Formula & Symmetry & Case & Theory & Remark & Result \\
\hline
ScSi (scandium silicide) & No. 63 & 0.2 at.% Sc-rich & PBEsol + dilute-defect thermodynamics & the same calculation in r2SCAN missed its lab check on diffusion in compounds; a lower path may exist & effective activation energy at 300 °C of diffusion by the Si antisite-vacancy pair, formation plus migration (along c) 11.62 eV \\
YSi (yttrium silicide) & No. 63 & 0.2 at.% Y-rich & r2SCAN + dilute-defect thermodynamics & this method missed its lab check on diffusion in compounds; a lower path may exist & effective activation energy at 300 °C of diffusion by the Si antisite-vacancy pair, formation plus migration (along c) 11.37 eV; effective activation energy at 300 °C of diffusion by the divacancy, formation plus migration (along c) 4.91 eV; effective activation energy at 300 °C of diffusion by the Si interstitial, formation plus migration (along c) 5.74 eV \\